First-principles data

Q: What does Boltzmann equation in r²SCAN give for GdInO3 (P63cm) (temperature: 400) (remark: without scattering by spins)?
A: The orientation-averaged phonon thermal conductivity at 400 K from r²SCAN Boltzmann transport calculations is 8.88 W m⁻¹ K⁻¹, the minimum over directions of the lattice thermal conductivity κ$_l$ at 400 K from r2SCAN Boltzmann transport is 8.49 W m⁻¹ K⁻¹ and the κ$_{ph}$ anisotropy ratio (max/min, 400 K, r2SCAN-BTE) is 1.14.